{"formula": "TiSTe", "sg": "P-3m1", "case": "-1.5% biaxial strain in the (0001) plane", "xc": "LDA", "lowest optical phonon frequency at Γ (imaginary shown as negative) [1/cm]": 46.07}
{"formula": "Ba₂Rh₂Si₅Ge", "sg": "Amm2, #38", "xc": "HSE06", "ΔHf [eV/atom]": -0.6}
{"formula": "NbVN2", "sg": "P3m1", "case": "on the lattice of NbAlN2", "xc": "rVV10", "near-Fermi-level density of states (DOS, window half-width ≈ 0.2 eV) [states/eV per atom]": 0.687, "average Fermi velocity [10⁵ m/s]": 2.551}
{"formula": "LuScIn₄S₈", "sg": "C2/m, #12", "xc": "LDA", "near-Fermi-level density of states (DOS, window half-width ≈ 0.4 eV) [states/eV per atom]": 0.381}
{"formula": "Zr₃Hg", "sg": "Pm3̄n, #223", "xc": "PBEsol", "remark": "without LO-TO splitting", "highest-frequency Γ mode without LO–TO splitting [1/cm]": 254}
{"formula": "AuIn₂Sn₂Sb", "sg": "R3̄m, #166", "xc": "optB88-vdW", "remark": "doubtful: it includes the strain energy of another functional's geometry", "ΔHf [eV/atom]": 0.1}
{"formula": "MnTiF6", "sg": "Fm-3m", "case": "+1% uniaxial strain along [111]", "xc": "r2SCAN", "lowest optical phonon frequency at Γ (imaginary shown as negative) [1/cm]": -36.87}
{"formula": "Pt₇In", "sg": "Fm3̄m, #225", "xc": "HSE06", "bulk elastic modulus [GPa]": 246}